Calculated properties

formula, symmetry, system, method, remark, isotropic hyperfine constant a_iso of lutetium-175 [MHz], anisotropic ¹⁷⁵Lu hyperfine constant b (A∥ = a + 2b) [MHz]
monoclinic HfO2, P21/c, "Lu on Hf's site next to Ta on Hf's site, charge -1, spin 1/2, about C1 symmetry, nucleus: Lu with 7 O at 2.15 to 2.35 Å, part of the defect, 3.3 Å from the atom with the most spin", HSE, the isotropic part lacks core polarization, 12.9, 0.69